{"formula": "IrP3O9", "sg": "P-1", "xc": "r²SCAN", "gap slope with pressure [meV/GPa]": 20.9, "calculated gap slope with log volume [eV]": -0.47, "calculated least direct gap slope with log volume [eV]": -0.16, "hydrostatic bulk modulus [GPa]": 22.7}
{"formula": "Y2PdTe", "sg": "R3m", "xc": "r²SCAN+rVV10", "states at the Fermi level [per eV per atom]": 0.32}
{"formula": "Ca2AgGa6Sn", "sg": "P-4m2", "xc": "r²SCAN", "reflectance (450 nm) [%]": 61, "reflectance (550 nm) [%]": 58, "reflectance (633 nm) [%]": 57, "reflectance (650 nm) [%]": 58}
{"formula": "Pd6AgSn", "sg": "P4/mmm", "xc": "r²SCAN", "field gradient Vzz (Ag) [×10²¹ V/m²]": 1.24, "field gradient's asymmetry (Ag)": 0.00, "field gradient Vzz (Sn) [×10²¹ V/m²]": -3.49, "field gradient's asymmetry (Sn)": 0.00}
{"formula": "Ba3Sr2Si2N6", "sg": "C2/c", "xc": "r²SCAN", "shear modulus [GPa]": 34.4, "Young's modulus [GPa]": 90.4, "Poisson ratio": 0.31, "density [g/cm³]": 5.11, "hydrostatic bulk modulus [GPa]": 79.7, "universal anisotropy index": 0.64}
{"formula": "CaAs", "sg": "P-62m", "xc": "r²SCAN+rVV10 shifted to the HSE06 gap", "refractive index at 589 nm (across c)": 2.84, "refractive index at 589 nm (along c)": 5.12}
{"formula": "Mn2Zr3S8", "sg": "C2/m", "xc": "r²SCAN", "elastic constant (C11) [GPa]": 85.1, "elastic constant (C12) [GPa]": 29.3, "elastic constant (C13) [GPa]": 40.4, "elastic constant (C22) [GPa]": 129, "elastic constant (C23) [GPa]": 45.5, "elastic constant (C33) [GPa]": 125}
{"formula": "RbAgMgS2", "sg": "Cmme", "xc": "r²SCAN+rVV10", "energy above hull [meV/atom]": 4, "cohesive energy [eV/atom]": 3.55, "density [g/cm³]": 3.70}